compound	space group	system	method	largest shift of a host atom [Å]
GeSi7	R3m	neutral O interstitial, 32-atom cell	PBEsol	0.362
TaNbN	P31m	neutral interstitial nitrogen (N_i), 27 atoms/cell	r²SCAN	0.130
chalcopyrite CuAlSe2	I-42d	neutral Al interstitial, 32-atom cell	PBEsol	2.270
SnSi5Ge6	Pm	neutral oxygen interstitial (O_i), 24 atoms/cell	PBE	0.461